Simulation summary

Calculations on Mo13Se25 (R3) with r²SCAN yield a shear modulus of 23 GPa and a Young's modulus of 56 GPa.
Calculations on Au2Co3Ta4 (I4/mmm) with r²SCAN yield a shear modulus of 69 GPa and a Young's modulus of 186 GPa.
With r²SCAN+rVV10, we obtain for VS2 (P63/mmc) a shear modulus of 31 GPa and a Young's modulus of 75 GPa.
Calculations on NiAuSn2 (P-3m1) with r²SCAN yield a shear modulus of 40 GPa and a Young's modulus of 108 GPa.
Calculations on Ti5Li11O16 (P-1) with r²SCAN yield a shear modulus of 77 GPa and a Young's modulus of 190 GPa.
Calculations on MnNb15C16 (Im-3m) with GGA-PBEsol yield a shear modulus of 202 GPa and a Young's modulus of 498 GPa.
Calculations on Mn(OH)F (P-3m1) with r²SCAN+U+rVV10 yield a shear modulus of 25 GPa and a Young's modulus of 64 GPa.
With r²SCAN, we obtain for wulfenite (PbMoO4) (I41/a) a shear modulus of 26 GPa and a Young's modulus of 70 GPa. In experiments on it, the shear modulus is 24.5 GPa (wulfenite, single crystal, 298 K, isotropic average) and the Young's modulus is 66 GPa.
With r²SCAN+U+rVV10, we obtain for In2MnI4 (I-42m) a shear modulus of 4 GPa and a Young's modulus of 11 GPa.
Calculations on Ir2CoTa (P4/mmm) with r²SCAN yield a shear modulus of 159 GPa and a Young's modulus of 401 GPa.
Calculations on Nb35ZnO36 (Pmmm) with r²SCAN yield a shear modulus of 151 GPa and a Young's modulus of 378 GPa.
Calculations on Ti9PtO20 (I-4) with r²SCAN yield a shear modulus of 62 GPa and a Young's modulus of 169 GPa.
Calculations on CuYS2 (Pnma) with r²SCAN yield a shear modulus of 32 GPa and a Young's modulus of 84 GPa.
With r²SCAN+rVV10, we obtain for P15S2 (P-1) a shear modulus of 19 GPa and a Young's modulus of 46 GPa.
With r²SCAN, we obtain for In7Pd16Zr6 (Fm-3m) a shear modulus of 37 GPa and a Young's modulus of 102 GPa.
With r²SCAN, we obtain for VSn2La12NaO24 (R3) a shear modulus of 34 GPa and a Young's modulus of 91 GPa.
With r²SCAN+rVV10, we obtain for Zn11PbS12 (C2) a shear modulus of 29 GPa and a Young's modulus of 77 GPa.
With r²SCAN+U, we obtain for ThCoO3 (Pnma) a shear modulus of 63 GPa and a Young's modulus of 168 GPa.
Calculations on Ga4Si9P10Te3 (Pm-3) with r²SCAN+rVV10 yield a shear modulus of 56 GPa and a Young's modulus of 140 GPa.
Calculations on PtSiS (Pca21) with GGA-PBEsol yield a shear modulus of 89 GPa and a Young's modulus of 227 GPa.
Calculations on Ga2BaTe4 (P422) with r²SCAN+rVV10 yield a shear modulus of 16 GPa and a Young's modulus of 39 GPa.
With r²SCAN, we obtain for Ir4Zr3 (R-3) a shear modulus of 25 GPa and a Young's modulus of 72 GPa.
With r²SCAN, we obtain for Al5Co4Li3 (P4/mmm) a shear modulus of 50 GPa and a Young's modulus of 118 GPa.
With r²SCAN, we obtain for BeCsSi3P5 (C2/c) a shear modulus of 33 GPa and a Young's modulus of 83 GPa.
With r²SCAN, we obtain for Ir3O7 (C2/c) a shear modulus of 100 GPa and a Young's modulus of 260 GPa.
Calculations on ilmenite TiMgO3 with r²SCAN+U yield a shear modulus of 96 GPa and a Young's modulus of 244 GPa.
Calculations on Bi2Ca6S9 (C2/c) with r²SCAN+rVV10 yield a shear modulus of 36 GPa and a Young's modulus of 89 GPa.
Calculations on CuLi2PO4 (Pmn21) with r²SCAN yield a shear modulus of 42 GPa and a Young's modulus of 108 GPa.
Calculations on Sc6HfNb5O24 (P-1) with r²SCAN yield a shear modulus of 63 GPa and a Young's modulus of 165 GPa.
Calculations on Sn7Al5Ti18N9 (Cm) with r²SCAN yield a shear modulus of 92 GPa and a Young's modulus of 227 GPa.
With r²SCAN, we obtain for Pd5Nb5Te2 (P-4m2) a shear modulus of 31 GPa and a Young's modulus of 78 GPa.
With r²SCAN+U+rVV10, we obtain for wolframite-type MoZnO4 a shear modulus of 47 GPa and a Young's modulus of 127 GPa.